Computed values

Task: estimate the r2SCAN+U result for GaVF₄ (C2/c, No. 15).
Answer: spontaneous magnetization 0.28 T

Task: estimate the r²SCAN result for Sr₃Pt₃Ga₈ (C2/m, No. 12).
Answer: bandgap calculated with spin–orbit coupling (SOC) 0.00 eV

Q: What does r²SCAN give for dysprosium nickel borocarbide (I4/mmm, No. 139)?
A: The 5d orbital population per Dy atom (occupied states) is 2.0, the band center ε_5d − EF of occupied Dy states is -4.08 eV, the 3d orbital population per Ni atom (occupied states) is 8.8, the band center ε_3d − EF of occupied Ni states is -2.61 eV, the 2p orbital population per B atom (occupied states) is 2.6 and the band center ε_2p − EF of occupied B states is -4.95 eV.

Q: What does r²SCAN give for MoFeIr2 (I4/mmm)?
A: The magnitude of the Mo spin magnetic moment with spin-orbit coupling is 0.33 μB, the magnitude of the Fe spin magnetic moment with spin-orbit coupling is 2.94 μB and the total spin mag. moment incl. SO coupling is 2.62 μB per formula unit.

Task: estimate the r2SCAN+rVV10 result for strontium selenogallate (I422, No. 97).
Answer: ⟨V_Bader⟩(Sr) 20.1 Å³, ⟨V_Bader⟩(Ga) 13.5 Å³ and ⟨V_Bader⟩(Se) 33.9 Å³

Task: estimate the r²SCAN result for dibarium trisilicate (P2₁/c, No. 14).
Answer: slope of Eg versus pressure 57.6 meV/GPa, calculated dE_g/d ln V -3.65 eV, calculated dE_g^dir/d ln V -3.65 eV and bulk modulus B 63.3 GPa

Q: What does r²SCAN give for TiIr₄Zn₂Sn (P4/mmm, No. 123)?
A: The interband ε2 at 3 eV is 18 and the interband ε2 at 5 eV is 9.4.

Task: estimate the r²SCAN result for Sr₃Cu₄Si₄ (Immm, No. 71).
Answer: interband ε2 at 0.5 eV 46, interband ε2 at 0.75 eV 25, interband ε2 at 1 eV 29, interband ε2 at 1.25 eV 17, interband ε2 at 1.5 eV 14 and interband ε2 at 2 eV 8.9

Q: What does r2SCAN+rVV10 give for RbGeI₂Br (Cm, No. 8)?
A: The cell volume per atom is 38.6 A^3/atom.

Q: What does r²SCAN give for Mg₂Ta₂FeCoIr₂ (P-4m2, No. 115)?
A: The ⟨V_Bader⟩(Mg) is 4.8 Å³, the ⟨V_Bader⟩(Ta) is 14.1 Å³, the ⟨V_Bader⟩(Fe) is 14.8 Å³, the ⟨V_Bader⟩(Co) is 15.1 Å³ and the ⟨V_Bader⟩(Ir) is 25.0 Å³.

Q: What does r²SCAN give for Rh₂SnAs (P2₁/m, No. 11)?
A: The C_abs/V of a small sphere in water (400–700 nm) is 14 μm²/μm³ and the C_abs/V of a small sphere in water (700–1350 nm) is 3.6 μm²/μm³.

Q: What does r²SCAN give for Ru₆Ga₅Sb (Immm, No. 71)?
A: The plasma frequency ωp is 5.97 eV, the Fermi velocity vF (rms) is 5.10 ×10⁵ m/s, the λ × ρ0 is 8.79 ×10⁻¹⁶ Ω m², the minimum plasma energy ħω_p is 5.68 eV, the ħω_p (max) is 6.21 eV and the ρλ along the most favorable axis is 8.44 ×10⁻¹⁶ Ω m².

Task: estimate the r²SCAN result for scheelite LuLF.
Answer: elastic stiffness constant C11 138 GPa, elastic stiffness constant C12 59.2 GPa, elastic stiffness constant C13 68.1 GPa, elastic stiffness constant C33 182 GPa, elastic stiffness constant C44 42.9 GPa and elastic stiffness constant C66 22.2 GPa

Task: estimate the HSE result for Rb₂KWS₄ (I-4, No. 82).
Answer: max. abs. magnetic moment per W atom (within atomic spheres) 0.47 μB

Task: estimate the r²SCAN result for CaCoIn₄ (Pmma, No. 51).
Answer: NN Co–In separation 2.54 Å and NN Ca–Co separation 3.07 Å

Task: estimate the r²SCAN result for Ni₈Al (I4/mmm, No. 139).
Answer: 3d orbital population per Ni atom (occupied states) 8.8, band center ε_3d − EF of occupied Ni states -2.17 eV, 3p orbital population per Al atom (occupied states) 2.6 and band center ε_3p − EF of occupied Al states -4.39 eV